First-principles data

According to DFT-r2SCAN, SrNiRhGa2 [I-4m2] has a unscreened plasma energy of free electrons of 4.16 eV, a least unscreened plasma energy over polarisations of 3.61 eV, a lowest plasmon of 13.37 eV, a plasmonic quality −ε1/ε2 at 633 nm of 0.41, a sunlight absorbed by an opaque piece of 40 % and a daylight through a 10 nm film of 31 %.
At the DFT-r2SCAN level, zirconium cobalt ruthenium boride (ZrCoRu2B) [#123] shows a unscreened plasma energy of free electrons of 3.26 eV, a least unscreened plasma energy over polarisations of 3.20 eV, a lowest plasmon of 14.49 eV, a sunlight absorbed by an opaque piece of 49 %, a daylight through a 10 nm film of 19 % and a width of hyperbolic range of 0.00 eV.
At the DFT-r2SCAN level, Pd7In5 [C2/m] shows a unscreened plasma energy of free electrons of 6.00 eV, a least unscreened plasma energy over polarisations of 5.12 eV, a lowest plasmon of 11.00 eV, a plasmonic quality −ε1/ε2 at 633 nm of 0.80, a sunlight absorbed by an opaque piece of 32 % and a daylight through a 10 nm film of 39 %.
According to DFT-r2SCAN, the Zr-Ag-Zn compound Zr2Ag4Zn3 [#69] has a unscreened plasma energy of free electrons of 3.42 eV, a least unscreened plasma energy over polarisations of 3.36 eV, a lowest plasmon of 11.68 eV, a plasmonic quality −ε1/ε2 at 633 nm of 0.24, a sunlight absorbed by an opaque piece of 40 % and a daylight through a 10 nm film of 28 %.
According to r²SCAN+rVV10, SrLaTeSe [#160] has a unscreened plasma energy of free electrons of 3.39 eV, a least unscreened plasma energy over polarisations of 3.06 eV, a lowest plasmon of 1.43 eV, a width of clear window above plasmon of 0.00 eV, a sunlight absorbed by an opaque piece of 67 % and a daylight through a 10 nm film of 81 %.
At the DFT-r2SCAN level, the Ti-Ru-Rh compound Ti4Ru3Rh [#47] shows a unscreened plasma energy of free electrons of 4.15 eV, a least unscreened plasma energy over polarisations of 3.49 eV, a lowest plasmon of 10.85 eV, a sunlight absorbed by an opaque piece of 43 %, a daylight through a 10 nm film of 14 % and a width of hyperbolic range of 0.00 eV.
At the DFT-r2SCAN level, C15 TiFe2 shows a unscreened plasma energy of free electrons of 4.04 eV, a lowest plasmon of 9.51 eV, a plasmonic quality −ε1/ε2 at 633 nm of 0.20, a sunlight absorbed by an opaque piece of 39 %, a daylight through a 10 nm film of 18 % and a mean interband ε2 from 800 to 2500 nm of 39.
At the DFT-r2SCAN level, strontium rhodium arsenide (SrRh4As3) [#123] shows a unscreened plasma energy of free electrons of 3.63 eV, a least unscreened plasma energy over polarisations of 3.06 eV, a lowest plasmon of 17.14 eV, a plasmonic quality −ε1/ε2 at 633 nm of 0.07, a sunlight absorbed by an opaque piece of 46 % and a daylight through a 10 nm film of 27 %.